Formula  Space group  Case  Theory  Result
ZrSiP2  Pm  Sn substituting for Si, 25% Sn  r2SCAN  lattice parameter a 3.724 Å; b-axis lattice constant 3.718 Å; cell length c 5.407 Å; mean distance between the dopant and its 3 nearest neighbours 2.508 Å; lattice volume change on a per-atom basis 3.754 %
Mg5RhAg  P4/mmm  Ru substituting for Rh, 1 in 4  r2SCAN  lattice parameter a 4.583 Å; cell length c 6.555 Å; mean distance between the dopant and its 8 nearest neighbours 2.686 Å; lattice volume change on a per-atom basis 0.161 %